| crystal | symmetry | system | functional | remark | result |
|---|---|---|---|---|---|
| SnCl3(OH)²⁻ (aq) | - | seesaw, singlet | B3LYP-D4/C-PCM with no outer waters | - | max. harmonic vib. freq. 3734 1/cm |
| N-doped Σ13 (431)[-111] symmetric tilt grain boundary in bcc Mo | - | most stable interstitial site, one solute atom per 1.01 nm² | r2SCAN meta-GGA | this method missed its lab check | E_seg relative to an interstitial site in bulk Mo (negative if bound) -1.66 eV |
| the gas-phase reaction CH2CHCHO → CH2CH + HCO | - | - | rev-vdW-DF2//PBE0-D3(BJ) | not checked against measurements | ΔH_r(T = 298 K) 396.5 kJ mol⁻¹ |
| Ti adatom on D0_22 Al3Ti(110) (Al-terminated) | - | ideal cut, lowest-energy termination | DFT (PBEsol) | the same calculation in r2SCAN missed its lab check on pure metals' adatoms; its lowest form is Ti on Al's site plus Al adatom; uses lower magnetic states in which it wasn't relaxed | migration energy along [-110] 0.88 eV; ΔE_f + ΔE_m for diffusive transport along [-110], stoichiometric crystal at 300 °C 2.32 eV; diffusion barrier along [-110] measured from the lowest-energy metastable state on the pathway 0.34 eV |
| MoCl5 adsorbate on the silicon-terminated (112) face of tetragonal-phase MoSi2 | - | - | r2SCAN+rVV10//rev-vdW-DF2 | the same calculation in rev-vdW-DF2 missed its lab check on binding energies; some starts fell apart, so it may be short-lived | free energy of adsorption with harmonic vibrational contributions at 200 °C and 10 Pa -2.29 eV; free energy of adsorption with harmonic vibrational contributions at 300 °C and 10 Pa -2.00 eV; free energy of adsorption with harmonic vibrational contributions at 400 °C and 10 Pa -1.71 eV |
| hexagonal CaZn5 | P6/mmm | (10-10) top surface, current in that plane and perpendicular to [0001], single crystal with fully diffuse surfaces | r2SCAN + a Boltzmann size-effect model | not checked against measurements; its bulk resistivity comes from a calculation that missed its lab check | resistivity of a 5 nm wide square wire at 295 K 28.7 μΩ cm; resistivity of a 10 nm wide square wire at 295 K 22.0 μΩ cm; resistivity of a 20 nm wide square wire at 295 K 18.3 μΩ cm |
| amorphous InGaZnO4 (a-InGaZnO4) | - | Zn atom (bonded to 4 O; to 5 O without the defect; 2.48 Å from the defect) at an O vacancy (charge 0; the missing O was bonded to 3 In and 1 Zn; nearest metals In at 1.5 Å, In at 2.0 Å, In at 2.4 Å, Zn at 2.5 Å and Zn at 3.1 Å) | r2SCAN meta-GGA | such values missed their lab check; a learned potential made the glass | ⁶⁷Zn C_Q 22.9 MHz; η_Q 0.69 |
| clean AlAs(110) | - | reaction SiH4(g) → SiH3* + H* (dissociative adsorption; SiH3 goes to the As atom and H to the Al atom) at two bonded surface atoms (bare Al and bare As), 1.36 nm² cell | HSE06-D3(BJ)//r2SCAN+rVV10 | its k-points omit Γ, so the gap may be too wide | theoretical energy gap of the unreacted thin slab including surface states 2.20 eV; pre-reaction HOMO level of the slab relative to E_vac -6.00 eV; lowest unoccupied orbital energy of the unreacted slab on the vacuum scale -3.80 eV; theoretical electronic gap of the thin slab model with its surface states after reaction and before any product desorbs 2.29 eV |
| clean (100) surface of TiN | - | bis(ethylcyclopentadienyl)ruthenium adsorbed on a full inhibitor layer of pyridine (bound by pyridine → C5H4N* + ½ H2; 4.5 per nm²), 1.78 nm² cell | transition-state theory on optB88-vdW//r2SCAN+rVV10 | not checked against measurements; with estimated vibrations | Arrhenius E_des for intact molecular desorption at 250 °C 0.74 eV; decadic logarithm of the molecular desorption rate constant in s⁻¹ at 150 °C 9.4; decadic logarithm of the molecular desorption rate constant in s⁻¹ at 250 °C 11.1; decadic logarithm of the molecular desorption rate constant in s⁻¹ at 350 °C 12.2 |
| orthorhombic SrZn2 | Imma | r2SCAN structure, axes a < c < b | HSE06 hybrid DFT | - | a-axis ρ₀λ figure of merit in the constant-mean-free-path approximation 19.1 ×10⁻¹⁶ Ω m²; ρ₀λ product along b (constant mean free path approximation) 19.1 ×10⁻¹⁶ Ω m²; (ρ₀λ)_c, constant mean free path 18.9 ×10⁻¹⁶ Ω m²; resistivity times electron mean free path (same λ for all states, from the directional mean of the conductivity) 19.1 ×10⁻¹⁶ Ω m² |
| the aqueous cleavage of the B-O bond of B(OH)2-OSi(OH)3 (a cluster model of borosilicate glass) by HF with acetic acid | - | 3 further explicit waters, etchant at 1 mol/L, its parts already together, associative path | PBE0-D3(BJ)/SMD//B3LYP-D4 | this method missed its lab check; the change with temperature is unreliable | common logarithm of the transition-state theory (TST) rate per bond per second with 1 molar pre-associated etchant at 80 °C 5.1 |
| monoclinic HfO2(001) on amorphous SiO2 | - | O atom (bonded to 1 Si at 1.63 Å and 1 Hf at 1.99 Å with an angle of 103°; 2.2 Å from the defect's centre; 0.5 Å into the amorphous SiO2 from the interface) at interstitial H (charge -1; 1.3 Å into the amorphous SiO2 from the interface) in a stack | HSE06 hybrid DFT | one small model of the interface | O IAO charge (ground state) -0.88 e |
| NiAl | Pm-3m | free-standing 0.74 nm thick (111) film, 9 atomic layers, both faces Al-terminated, 300 K, current along [1-21] | PBEsol on rescaled r2SCAN geometries | not checked against measurements | Sharvin conductance per width G_Sh/W at a Fermi-level offset of -0.2 eV 9.35 G₀/nm; Sharvin conductance per width G_Sh/W at a Fermi-level offset of -0.1 eV 8.79 G₀/nm; Sharvin conductance per width G_Sh/W at a Fermi-level offset of +0.1 eV 8.89 G₀/nm; Sharvin conductance per width G_Sh/W at a Fermi-level offset of +0.2 eV 9.06 G₀/nm |
| adsorbed H2 on Al-terminated θ-CuAl2(001) | - | - | RPBE//rev-vdW-DF2 | the same calculation in rev-vdW-DF2 missed its lab check | adsorption energy (negative values indicate binding) 0.01 eV |
| a-Si3N4 with 4.3 NH2/nm² and 4.3 NH/nm² | - | reaction APTES → C9H22NO3Si* + H* (by N-H scission, opening one of the surface's Si-N bonds; APTES = (3-aminopropyl)triethoxysilane), 1.16 nm² cell, gas at 10 Pa | transition-state theory on ωB97M-V//r2SCAN+rVV10 | r2SCAN+rVV10 missed its lab check on sticking probabilities; crowded by its periodic images; its edge-sharing tetrahedra may be unusually reactive; one patch of a glass that a learned potential made; the product can fall back, so it assumes a further step that takes 1 s; the slab has a lower form | common logarithm of the net per-site reaction rate in s⁻¹ at 150 °C, competition from other reactions ignored -3.6; common logarithm of the net per-site reaction rate in s⁻¹ at 250 °C, competition from other reactions ignored -4.3; common logarithm of the net per-site reaction rate in s⁻¹ at 350 °C, competition from other reactions ignored -6.1; common logarithm of the net per-site reaction rate in s⁻¹ at 450 °C, competition from other reactions ignored -7.4 |
| dried amorphous SiO2, with strained, exposed Si and 1.4 free OH per nm² | - | N atom (in C9H24N3Zr; bonded to 2 C and Zr; N-C 1.45 to 1.47 Å, N-Zr 2.12 Å) of reacted Zr(NEtMe)4 (split into C9H24N3Zr (on O and Si) and C3H8N (on Si)), coverage 0.69 per nm² | r2SCAN ΔSCF on r2SCAN+rVV10 geometries | not checked against measurements; one small patch, and a learned potential made the glass; the surface is metastable, as it has a lower form; other products may be lower | N 1s core-level shift with respect to N bound to 2 C and Zr in gaseous Zr(NEtMe)4 -0.32 eV; initial-state part of the N 1s shift (relative to N bonded to 2 C and Zr in gaseous Zr(NEtMe)4) 0.39 eV; final-state (screening) part of the N 1s shift (relative to N bonded to 2 C and Zr in gaseous Zr(NEtMe)4) -0.71 eV |